We ran DFT (r2SCAN) on Ba3SrSb2O9 (space group P-3m1) and found that its energy of formation is -2.52 eV per atom.
When Cs6 O5 Pb2 (space group P-1) is calculated with r2SCAN+rVV10, the energy of formation is -1.41 eV per atom.
When ZrRuIrGa (space group F-43m) is calculated with DFT (r2SCAN), the energy of formation is -0.80 eV per atom.
We ran r2SCAN+U+rVV10 on Br2 Cl4 K2 V1 (space group I4/m) and found that its energy of formation is -1.62 eV per atom.
We ran DFT (r2SCAN) on ScTaO4 (space group C2/c) and found that its energy of formation is -3.43 eV per atom.
We ran DFT (r2SCAN) on Ag3 In6 Sr2 (space group P-62m) and found that its energy of formation is -0.34 eV per atom.
When Ag3 Br6 Fe1 (space group P21) is calculated with r2SCAN+U+rVV10, the energy of formation is -0.48 eV per atom.
When Ca2 O6 Ru1 Zn1 (space group C2/m) is calculated with DFT (r2SCAN), the energy of formation is -2.05 eV per atom.
When HfTaTc2 (space group Fm-3m) is calculated with DFT (r2SCAN), the energy of formation is -0.56 eV per atom.
We ran DFT (r2SCAN) on Rh2 Sn2 Ti1 (space group Pmmn) and found that its energy of formation is -0.63 eV per atom.
When Cu6 O8 Ta1 (space group F222) is calculated with r2SCAN+U, the energy of formation is -1.21 eV per atom.
We ran DFT (r2SCAN) on Al1 Ni1 Sc1 (space group Pnma) and found that its energy of formation is -0.65 eV per atom.
We ran r2SCAN+rVV10 on Ag3SeAt (space group P21) and found that its energy of formation is -0.11 eV per atom.
When Er2 Zn17 (space group R-3m) is calculated with DFT (r2SCAN), the energy of formation is -0.27 eV per atom.
We ran DFT (r2SCAN) on B2 Ir5 Sc3 (space group P4/mbm) and found that its energy of formation is -0.96 eV per atom.
When As2 P3 Sb1 Y6 (space group C2/m) is calculated with DFT (r2SCAN), the energy of formation is -1.75 eV per atom.